Simulation summary

Within DFT (PBEsol), SmHg2Ga2 in I4/mmm is found to have a ΔE(f → empty bands) in the Hubbard-I limit of 6.2 eV.

NaYVO4 in P4/nmm was studied in r²SCAN+U, where its V/N equals 12 Å^3/atom.

Within r2SCAN meta-GGA, Sc6Be16Ge7 in P-6 is found to have a net spin moment of 0.0 μB/atom.

Ba3SrO4 in I4/mmm was studied in HSE06 hybrid DFT, where its calculated minimum vertical gap between the valence and conduction bands equals 3.54 eV.

bismuth oxyfluoride in P1 was studied in HSE06 hybrid DFT, where its net spin moment equals 0.0 μB/atom.

Lu3S3I2Br in Pmmn was studied in DFT (PBE), where its net spin moment equals 0.0 μB/atom.

As measured, KN3 (I4/mcm) has a density of 2.04 g/cm³ (body-centred tetragonal). Within r2SCAN meta-GGA, tetragonal potassium azide is found to have a mass density of 2.06 g/cm³ and a cohesive energy of 4.00 eV atom⁻¹.

FeThI5Br in P1 was studied in r²SCAN+U, where its mass density equals 4.90 g/cm³ and its signed distance to the hull of all other phases (positive above) equals 18 meV atom⁻¹.

Rb2MnPdF6 in Fm-3m was studied in r²SCAN+U, where its net spin moment equals 0.3 μB/atom.

vacancy-ordered double perovskite rubidium hexaiodotellurate in P4/mnc was studied in r²SCAN+rVV10, where its mass density equals 4.59 g/cm³, its signed distance to the hull of all other phases (positive above) equals -55 meV atom⁻¹ and its cohesive energy equals 2.32 eV atom⁻¹.

ZnW2O4 in Fd-3m was studied in r²SCAN+U, where its calculated bandgap equals 1.3 eV.

Within r2SCAN meta-GGA, Rb2Mn3S4 in Ibam is found to have a net spin moment of 0.0 μB/atom.

LiCu2TaSe4 in I-42m was studied in r²SCAN+rVV10, where its mass density equals 5.90 g/cm³, its signed distance to the hull of all other phases (positive above) equals 21 meV atom⁻¹ and its cohesive energy equals 4.36 eV atom⁻¹.

RbOsO3F3 in R3 was studied in HSE06 hybrid DFT, where its calculated bandgap equals 4.2 eV.

Within r2SCAN meta-GGA, UTiB4 in P6/mmm is found to have a mass density of 9.29 g/cm³, a signed distance to the hull of all other phases (positive above) of -7 meV atom⁻¹, a cohesive energy of 6.68 eV atom⁻¹ and a Fermi-level density of states of 0.45 per eV per atom.

LaPtAu in P63/mmc was studied in r2SCAN meta-GGA, where its mass density equals 12.52 g/cm³, its signed distance to the hull of all other phases (positive above) equals 58 meV atom⁻¹, its cohesive energy equals 5.32 eV atom⁻¹ and its Fermi-level density of states equals 0.51 per eV per atom.